Simulation summary

According to DFT-r2SCAN, hcp MoH has a current spin polarization P (majority minus minority) of 0.0 %.
At the DFT-r2SCAN level, LuAuGe (No. 186) shows a current spin polarization P (majority minus minority) of 0.0 %, a lowest intraband plasma frequency over all polarization directions of 0.97 eV, a plasma frequency maximized over polarization directions of 1.47 eV, a resistivity × mean free path (ρλ) of 123.4 10⁻¹⁶ Ω m², a resistivity–mean free path product along the most favorable axis of 103.7 10⁻¹⁶ Ω m² and a product of bulk resistivity and mean free path along the least favourable axis of 198.5 10⁻¹⁶ Ω m².
At the DFT-r2SCAN level, ScZr2Ga2 (P4/mbm) shows a current spin polarization P (majority minus minority) of 51 %, a lowest intraband plasma frequency over all polarization directions of 2.44 eV, a plasma frequency maximized over polarization directions of 2.66 eV, a resistivity × mean free path (ρλ) of 21.7 10⁻¹⁶ Ω m², a resistivity–mean free path product along the most favorable axis of 20.0 10⁻¹⁶ Ω m² and a product of bulk resistivity and mean free path along the least favourable axis of 22.7 10⁻¹⁶ Ω m².
According to r²SCAN+rVV10, YTl6H (P4/nmm) has a current spin polarization P (majority minus minority) of 0.0 %, an rms Fermi velocity of 7.47 10⁵ m/s, a lowest intraband plasma frequency over all polarization directions of 2.65 eV, a resistivity × mean free path (ρλ) of 17.3 10⁻¹⁶ Ω m², a resistivity–mean free path product along the most favorable axis of 13.1 10⁻¹⁶ Ω m² and a product of bulk resistivity and mean free path along the least favourable axis of 48.8 10⁻¹⁶ Ω m².
According to DFT-r2SCAN, Mn2FeNi (No. 123) has a current spin polarization P (majority minus minority) of -41 %, a lowest intraband plasma frequency over all polarization directions of 3.22 eV, a plasma frequency maximized over polarization directions of 3.72 eV, a resistivity × mean free path (ρλ) of 15.6 10⁻¹⁶ Ω m², a resistivity–mean free path product along the most favorable axis of 14.5 10⁻¹⁶ Ω m² and a product of bulk resistivity and mean free path along the least favourable axis of 18.1 10⁻¹⁶ Ω m².
At the DFT-r2SCAN level, FeNiPtGe (No. 47) shows a current spin polarization P (majority minus minority) of 0.0 %, a lowest intraband plasma frequency over all polarization directions of 1.47 eV, a plasma frequency maximized over polarization directions of 2.45 eV, a resistivity × mean free path (ρλ) of 29.4 10⁻¹⁶ Ω m², a resistivity–mean free path product along the most favorable axis of 23.8 10⁻¹⁶ Ω m² and a product of bulk resistivity and mean free path along the least favourable axis of 54.2 10⁻¹⁶ Ω m².
At the DFT-r2SCAN level, La2C2Cl (No. 15) shows a current spin polarization P (majority minus minority) of 0.0 %, a lowest intraband plasma frequency over all polarization directions of 0.48 eV, a plasma frequency maximized over polarization directions of 4.38 eV, a resistivity × mean free path (ρλ) of 39.6 10⁻¹⁶ Ω m², a resistivity–mean free path product along the most favorable axis of 18.5 10⁻¹⁶ Ω m² and a product of bulk resistivity and mean free path along the least favourable axis of 945.8 10⁻¹⁶ Ω m².
At the r²SCAN+rVV10 level, LaPd2Ga3 (No. 191) shows a current spin polarization P (majority minus minority) of 0.0 %, an rms Fermi velocity of 7.59 10⁵ m/s, a lowest intraband plasma frequency over all polarization directions of 4.89 eV, a resistivity × mean free path (ρλ) of 12.8 10⁻¹⁶ Ω m², a resistivity–mean free path product along the most favorable axis of 11.3 10⁻¹⁶ Ω m² and a product of bulk resistivity and mean free path along the least favourable axis of 17.3 10⁻¹⁶ Ω m².
According to DFT-PBE, Zr3Pd (No. 123) has a current spin polarization P (majority minus minority) of 0.0 %.
According to r²SCAN+rVV10, Li2ZnSi (No. 194) has a current spin polarization P (majority minus minority) of 0.0 %, an rms Fermi velocity of 7.88 10⁵ m/s, a lowest intraband plasma frequency over all polarization directions of 1.78 eV, a resistivity × mean free path (ρλ) of 43.2 10⁻¹⁶ Ω m², a resistivity–mean free path product along the most favorable axis of 32.3 10⁻¹⁶ Ω m² and a product of bulk resistivity and mean free path along the least favourable axis of 133.3 10⁻¹⁶ Ω m².
According to r²SCAN+rVV10, K2TaMo5S6 (Pm) has a current spin polarization P (majority minus minority) of 0.0 %, an rms Fermi velocity of 3.92 10⁵ m/s, a lowest intraband plasma frequency over all polarization directions of 0.24 eV, a resistivity × mean free path (ρλ) of 63.7 10⁻¹⁶ Ω m², a resistivity–mean free path product along the most favorable axis of 21.8 10⁻¹⁶ Ω m² and a max. plasma freq. of 3.33 eV.
According to DFT-r2SCAN, Mo5Ge3 (I4/mcm) has a current spin polarization P (majority minus minority) of 0.0 %, a lowest intraband plasma frequency over all polarization directions of 3.02 eV, a plasma frequency maximized over polarization directions of 3.43 eV, a resistivity × mean free path (ρλ) of 17.0 10⁻¹⁶ Ω m², a resistivity–mean free path product along the most favorable axis of 14.3 10⁻¹⁶ Ω m² and a product of bulk resistivity and mean free path along the least favourable axis of 18.8 10⁻¹⁶ Ω m².
At the r²SCAN+rVV10 level, Cs6AgPb8 (No. 148) shows a current spin polarization P (majority minus minority) of 0.0 %, an rms Fermi velocity of 2.28 10⁵ m/s, a lowest intraband plasma frequency over all polarization directions of 0.35 eV, a resistivity × mean free path (ρλ) of 59.6 10⁻¹⁶ Ω m², a resistivity–mean free path product along the most favorable axis of 21.2 10⁻¹⁶ Ω m² and a product of bulk resistivity and mean free path along the least favourable axis of 648.1 10⁻¹⁶ Ω m².
At the r²SCAN+rVV10 level, La6Ge2I7 (No. 12) shows a current spin polarization P (majority minus minority) of 0.0 %, an rms Fermi velocity of 3.70 10⁵ m/s, a lowest intraband plasma frequency over all polarization directions of 0.72 eV, a resistivity × mean free path (ρλ) of 60.8 10⁻¹⁶ Ω m², a resistivity–mean free path product along the most favorable axis of 24.0 10⁻¹⁶ Ω m² and a product of bulk resistivity and mean free path along the least favourable axis of 326.7 10⁻¹⁶ Ω m².
According to r²SCAN+rVV10, MgRhH (No. 139) has a current spin polarization P (majority minus minority) of 0.0 %, an rms Fermi velocity of 5.46 10⁵ m/s, a lowest intraband plasma frequency over all polarization directions of 3.55 eV, a resistivity × mean free path (ρλ) of 20.0 10⁻¹⁶ Ω m², a resistivity–mean free path product along the most favorable axis of 18.6 10⁻¹⁶ Ω m² and a product of bulk resistivity and mean free path along the least favourable axis of 20.8 10⁻¹⁶ Ω m².
According to DFT-PBEsol, LaIrCd2 (Cmcm) has a current spin polarization P (majority minus minority) of 0.0 %.
According to DFT-r2SCAN, Zr8Ti2Sb7 (No. 162) has a current spin polarization P (majority minus minority) of 0.0 %, a lowest intraband plasma frequency over all polarization directions of 2.02 eV, a plasma frequency maximized over polarization directions of 2.15 eV, a resistivity × mean free path (ρλ) of 29.9 10⁻¹⁶ Ω m², a resistivity–mean free path product along the most favorable axis of 29.7 10⁻¹⁶ Ω m² and a product of bulk resistivity and mean free path along the least favourable axis of 30.2 10⁻¹⁶ Ω m².
At the DFT-PBE level, CaCu4Ga (No. 187) shows a current spin polarization P (majority minus minority) of 0.0 %.
According to DFT-r2SCAN, Zr3Tl (No. 221) has a current spin polarization P (majority minus minority) of 0.0 %, a lowest intraband plasma frequency over all polarization directions of 4.17 eV, a plasma frequency maximized over polarization directions of 4.17 eV, a resistivity × mean free path (ρλ) of 13.1 10⁻¹⁶ Ω m², a resistivity–mean free path product along the most favorable axis of 13.1 10⁻¹⁶ Ω m² and a product of bulk resistivity and mean free path along the least favourable axis of 13.1 10⁻¹⁶ Ω m².
According to r²SCAN+rVV10, TlMo2TcTe3 (No. 11) has a current spin polarization P (majority minus minority) of 0.0 %, an rms Fermi velocity of 2.52 10⁵ m/s, a lowest intraband plasma frequency over all polarization directions of 0.92 eV, a resistivity × mean free path (ρλ) of 39.6 10⁻¹⁶ Ω m², a resistivity–mean free path product along the most favorable axis of 19.7 10⁻¹⁶ Ω m² and a product of bulk resistivity and mean free path along the least favourable axis of 94.5 10⁻¹⁶ Ω m².
According to r²SCAN+rVV10, Ba3IrN3 (P63/m) has a current spin polarization P (majority minus minority) of 0.0 %, an rms Fermi velocity of 2.72 10⁵ m/s, a lowest intraband plasma frequency over all polarization directions of 0.26 eV, a resistivity × mean free path (ρλ) of 37.7 10⁻¹⁶ Ω m², a resistivity–mean free path product along the most favorable axis of 12.8 10⁻¹⁶ Ω m² and a plasma frequency maximized over polarization directions of 3.28 eV.
According to r²SCAN+rVV10, Zr5FeSn2 (No. 140) has a current spin polarization P (majority minus minority) of -26 %, an rms Fermi velocity of 2.68 10⁵ m/s, a lowest intraband plasma frequency over all polarization directions of 1.62 eV, a resistivity × mean free path (ρλ) of 23.1 10⁻¹⁶ Ω m², a resistivity–mean free path product along the most favorable axis of 11.6 10⁻¹⁶ Ω m² and a product of bulk resistivity and mean free path along the least favourable axis of 45.9 10⁻¹⁶ Ω m².
At the DFT-r2SCAN level, Ca5Pt3 (No. 140) shows a current spin polarization P (majority minus minority) of 0.0 %, a lowest intraband plasma frequency over all polarization directions of 2.52 eV, a plasma frequency maximized over polarization directions of 2.94 eV, a resistivity × mean free path (ρλ) of 34.3 10⁻¹⁶ Ω m², a resistivity–mean free path product along the most favorable axis of 27.8 10⁻¹⁶ Ω m² and a product of bulk resistivity and mean free path along the least favourable axis of 38.9 10⁻¹⁶ Ω m².
At the DFT-r2SCAN level, ZrNi3 (P63/mmc) shows a current spin polarization P (majority minus minority) of 0.0 %, a lowest intraband plasma frequency over all polarization directions of 2.42 eV, a plasma frequency maximized over polarization directions of 2.74 eV, a resistivity × mean free path (ρλ) of 37.6 10⁻¹⁶ Ω m², a resistivity–mean free path product along the most favorable axis of 27.6 10⁻¹⁶ Ω m² and a product of bulk resistivity and mean free path along the least favourable axis of 45.9 10⁻¹⁶ Ω m².
At the DFT-r2SCAN level, Y2CoRhB4 (Pmn21) shows a current spin polarization P (majority minus minority) of 0.0 %, a lowest intraband plasma frequency over all polarization directions of 0.87 eV, a plasma frequency maximized over polarization directions of 1.05 eV, a resistivity × mean free path (ρλ) of 108.9 10⁻¹⁶ Ω m², a resistivity–mean free path product along the most favorable axis of 99.6 10⁻¹⁶ Ω m² and a product of bulk resistivity and mean free path along the least favourable axis of 115.6 10⁻¹⁶ Ω m².
At the DFT-PBE level, YPt2Si (Pnma) shows a current spin polarization P (majority minus minority) of 0.0 %.
According to r²SCAN+rVV10, Li2PdPt (No. 139) has a current spin polarization P (majority minus minority) of 0.0 %, an rms Fermi velocity of 9.28 10⁵ m/s, a lowest intraband plasma frequency over all polarization directions of 3.06 eV, a resistivity × mean free path (ρλ) of 10.8 10⁻¹⁶ Ω m², a resistivity–mean free path product along the most favorable axis of 7.9 10⁻¹⁶ Ω m² and a product of bulk resistivity and mean free path along the least favourable axis of 41.7 10⁻¹⁶ Ω m².
According to r²SCAN+rVV10, NaBa2O (Cmme) has a current spin polarization P (majority minus minority) of 0.0 %.
At the DFT-r2SCAN level, CaNi2Si2 (I4/mmm) shows a current spin polarization P (majority minus minority) of 0.0 %.
According to DFT-r2SCAN, CaNi2B2 (No. 139) has a current spin polarization P (majority minus minority) of 27 %.
At the DFT-r2SCAN level, MoCoP (Pnma) shows a current spin polarization P (majority minus minority) of 31 %, a lowest intraband plasma frequency over all polarization directions of 1.63 eV, a plasma frequency maximized over polarization directions of 2.75 eV, a resistivity × mean free path (ρλ) of 25.5 10⁻¹⁶ Ω m², a resistivity–mean free path product along the most favorable axis of 17.5 10⁻¹⁶ Ω m² and a product of bulk resistivity and mean free path along the least favourable axis of 46.6 10⁻¹⁶ Ω m².
According to r²SCAN+rVV10, AgBi2 (No. 140) has a current spin polarization P (majority minus minority) of 0.0 %, an rms Fermi velocity of 8.17 10⁵ m/s, a lowest intraband plasma frequency over all polarization directions of 4.78 eV, a resistivity × mean free path (ρλ) of 17.8 10⁻¹⁶ Ω m², a resistivity–mean free path product along the most favorable axis of 17.5 10⁻¹⁶ Ω m² and a product of bulk resistivity and mean free path along the least favourable axis of 18.4 10⁻¹⁶ Ω m².